Calculated properties

[PBE] ordered W0.5Mo0.5N (#156), (11-20)-oriented surface, 7.4 Å slab: E_surf = 1.2 J/m^2
[rev-vdW-DF2] GeTe3S (Cm), sheet, 1 layer (remark: doubtful): work function Φ = 5.1 eV
[PBE] chalcopyrite CuGaS2 (I-42d), (110) surface, 3.8 Å film: electron affinity (EA) = 3.6 eV
[PBE] monoclinic NbTe2 (C2/m), (010) surface, 7.2 Å film: E_surf = 0.5 J/m^2
[MACE-MPA-0+D3(BJ) (machine-learned potential)] ordered W0.25Mo0.75S2 (#25), neutral missing S atom (site 1 of 4), relative to the pure elements, supercell of 24 atoms: ΔE_f = 3.2 eV
[PBEsol] MgGeO3 (magnesium metagermanate) (#12), (100)-oriented surface, 6.2 Å slab: electron affinity (EA) = 4.4 eV
[r2SCAN+rVV10] 1T-CrTe2 (P-3m1), sheet, 2 layers: magnetization M = 0.9 μB per atom
[PBE] rutile germanium(IV) oxide (#136), neutral missing Ge atom, supercell of 24 atoms: average outward breathing displacement of the defect's nearest neighbours = 0.085 angstrom, greatest distance moved by any host atom = 0.108 angstrom
[PBEsol] rhombohedral perovskite barium metatitanate, vanadium replacing Ti, doped at 1 in 7, biaxially strained by -3% in the (0001) plane: length of lattice vector a = 5.488 angstrom, c = 6.950 angstrom, average distance from the dopant site to its 6 nearest neighbors = 1.923 angstrom, ΔV_atom/V_atom = -0.799 %
[r2SCAN+rVV10] Bi2O2Se (bismuth oxyselenide) (#139), (101)-oriented surface, 7.4 Å slab: calculated band gap = 2.2 eV
[LDA+SOC] ordered MoS1.5Se0.5 (#6), sheet, number of layers: 2: calculated E_g (direct) = 1.235 eV
[revPBE] Ti2SiGe (P-6m2), (010) surface, 7.0 Å film: work function Φ = 3.3 eV
[WC] CdSiN2 (#160) (remark: doubtful: it includes the strain energy of another functional's geometry): formation energy from the elements = -0.3 eV per atom
[HSE06@PBE] AuAlSe2 (Pmn21), sheet, 1 layer: calculated E_g (direct) = 1.543 eV
[PET-MAD-S 1.6 (machine-learned potential)] SnGe9Si2 (P3m1), neutral Sn-on-Si antisite (site 1 of 2), 36-atom cell, from the pure elements: ΔE_f = 0.0 eV
[PBE0@PBE] ordered Ge0.1Si0.9 (#160), neutral Ge-on-Si antisite (site 7 of 9), supercell of 40 atoms: calculated max. energy gap near E_F = 1.708 eV, calculated HOMO-LUMO energy gap ΔE_HL = 1.708 eV